First-principles data

According to r²SCAN+D3(BJ), MgBe7C4 (P-43m) has an effective mass of electrons of 0.29 m₀.
At the DFT-LDA level, the V_Zr^{0} defect (8-fold site) in Zr5Ge3O (P63/mcm, #193) (36-atom cell) shows a DOS within ~0.4 eV of EF of 0.520 states/eV per atom.
At the hybrid DFT (HSE06) level, Co substituting for Pb in pyrite-type PbO2 (Pa-3) (1 in 8) (remark: doubtful: it includes the strain energy of another functional's geometry) shows a substitution energy E_sub of 1.7 eV.
According to hybrid DFT (HSE06), a GdCuO3(100) slab (Pnma, #62) (12.5 Å film) has an E_vac − E_CBM of 5.2 eV.
According to hybrid DFT (HSE06), Cs2LiSb (Cmcm, #63) has a ρ_calc of 3.717 g/cm^3, a nearest-neighbor distance averaged over all atoms of 3.298 Å, a lattice parameter a of 11.72 Å, a cell length b of 8.864 Å, a c lattice constant of 6.786 Å and an average nearest-neighbor distance around Cs (CN = 13) of 4.182 Å.
At the hybrid DFT (HSE06) level, the Mn_i^{0} defect in FrMnBr3 (P63/mmc, #194) (30-atom cell) (remark: not the ground state) shows a calculated largest Eg near the Fermi energy of 2.191 eV, a calculated electronic gap between occupied and empty levels of 0.472 eV, a total magnetization of the cell of 33 Bohr magnetons and a largest atomic spin magnetic moment of 4.653 Bohr magnetons.
At the PET-OMat-S (machine-learned potential) level, PtNi2Si4 (R-3m) shows an enthalpy of formation of -0.5 eV per atom.
According to DFT (r2SCAN), Hf3NbO (R-3m, #166) has a V/N of 17 Å^3/atom.
At the HSEsol level, an Y3CuGa2Al3(10-10) slab (P-62m, #189) (17.9 Å film) shows a DOS within ~0.2 eV of EF of 0.320 states/eV per atom.
At the PET-MAD-S 1.6+D3(BJ) (machine-learned potential) level, Sn3GeSSe7 (Cm, #8) shows a compression modulus of 38 GPa.
At the DFT (PBEsol) level, PdPt7Sn (Imm2) shows a V/N of 15 Å^3/atom.
At the hybrid DFT (HSE06) level, a La2NiSn4(010) slab (Amm2, #38) (6.8 Å film) shows a calculated bandgap of 0.0 eV.